amorphous indium gallium oxide with an atomic In:Ga ratio of 2:1, O atom (bonded to 4 In; 3.57 Å from the defect) at an O vacancy holding one H (charge +1; as H on metal; the missing O was bonded to 2 In and 2 Ga; nearest metals Ga at 1.8 Å, In at 2.2 Å, Ga at 2.3 Å, In at 2.4 Å and Ga at 3.4 Å); LAK on r2SCAN geometries (remark: such values missed their lab check; a learned potential made the glass; the structure isn't a minimum in HSE06); oxygen-17 quadrupolar coupling C_Q: -2.62 MHz
OH-terminated α-Al$_{2}$O$_{3}$(0001) with a bridging-OH coverage of 15.3 per nm², reaction O-AlMeCl* + O3 → O-AlCl(OOOMe)* (oxidant's insertion; following O-H* + AlMe2Cl → O-AlMeCl* + CH4; the grafted Al is bonded to one O and two OH of the surface), 1.37 nm² simulation cell; r2SCAN+rVV10 (remark: the saddle covers only a later part of the step); transition-state interatomic distance of the Al–O bond made in the reaction: 1.92 Å; transition-state interatomic distance of the C–O bond made in the reaction: 2.43 Å; R(Al-C) in the transition-state geometry, bond broken: 3.76 Å; lower bound on the TS imaginary frequency: 119 cm-1
InAlP$_{2}$ in the P-4m2 structure with 12.5% Mg occupancy of the In sublattice (1.4×10²¹ cm⁻³), atomically ordered alloy, neutral dopants on a regular lattice, r2SCAN cell of the dopant-free crystal, SOC off; LAK on r2SCAN geometries (remark: the same calculation in HSE06 missed its lab check); rigid-band optical mass of the undoped host at the same hole density: 0.733 m0; unscreened intraband plasma energy ħω_p of the dopant-free host with the Fermi level rigidly shifted to the same hole density: 1.60 eV
hexagonal niobium diboride in P6/mmm, No. 191, single additional Ru atom, on a B site, having kicked out the B atom; r2SCAN; magnetic moment on the Ru atom: 0 μB; trace of the relaxation volume tensor: 23.5 Å³; shortest Ru-B interatomic distance: 1.99 Å
amorphous In-Ga oxide (In:Ga = 1:5), O atom (bonded to 3 Ga; 3.06 Å from the defect) at an O vacancy holding one H (charge +1; as H on metal; the missing O was bonded to 3 Ga; nearest metals Ga at 1.9 Å, Ga at 2.1 Å, Ga at 2.4 Å, Ga at 3.4 Å and Ga at 3.6 Å); HSE06 on r2SCAN geometries (remark: such values missed their lab check; a learned potential made the glass; includes a lasting rearrangement of the glass); oxygen-17 quadrupolar coupling C_Q: 6.59 MHz
elementary step CH$_{3}$CHCH$_{2}$* → CH$_{2}$CHCH$_{2}$* + H* on the Al/Cu-terminated θ-CuAl$_{2}$(101) surface; harmonic transition-state theory on rev-vdW-DF2 (remark: this method missed its lab check on barriers); log10 of the forward rate constant in s⁻¹ at 200 °C: 7.4; log10 of the forward rate constant in s⁻¹ at 300 °C: 8.5; log10 of the forward rate constant in s⁻¹ at 400 °C: 9.3; log10 of the fraction of gas-phase collisions with the surface that lead to reaction at 300 °C: -5.5
IrCl(CO)$_{3}$* → IrCl(CO)$_{2}$* + CO* on Cl-precovered (5.9 nm⁻²) Al/Ir-terminated IrAl(110), periodic surface cell of 1.02 square nanometres; harmonic transition-state theory on r2SCAN+rVV10//rev-vdW-DF2 (remark: the same calculation in rev-vdW-DF2 missed its lab check on clean surfaces' barriers; the surface itself rearranges; the layer rearranges into a higher form than its reference, and a lower one may exist; may be too fast, as any rise to the separated fragments isn't counted; further bonds break past the saddle); log10 γ (reaction probability per gas-phase collision with the surface, no blocking by the layer, 300 °C): 0.0
clean Ir(111) single-crystal surface, ordered monolayer of the alkyne C8H6 (R-C≡CH → RCC* + ½ H2, R = phenyl), 5.24 molecules/nm², 2 per cell; BEEF-vdW on rev-vdW-DF2 geometries (remark: not checked against measurements); work function of the bare surface: 5.71 eV